According to r2SCAN, the Mn-Si pair (Mn on Cu's site and Si on Cu's site) in Cu (space group Fm-3m) (108-site supercell, 4.40 Å apart, on lattice sites 4.37 Å apart, sharing 2 host neighbours) has a magnetic moment of Mn of 3.92 μB and a magnetic moment of Si of 0.00 μB. At the optB86b-vdW on r²SCAN geometries level, Mn on Si's site in TiSi (space group Pnma) shows a magnetic moment of Mn of 1.20 μB.